Simulation summary

Crystal & Symmetry & Case & Functional & Remark & Distance from the Cd atom to its nearest neighbour, Ge (charge 0) [Å] & Displacement of the Cd atom from the lattice site (charge 0) [Å] \\
\hline
diamond-cubic Ge & Fd$\bar{3}$m & point defect Cd$_\text{Ge}$ & r2SCAN & this charge state isn't settled & 2.49 & 0.02 \\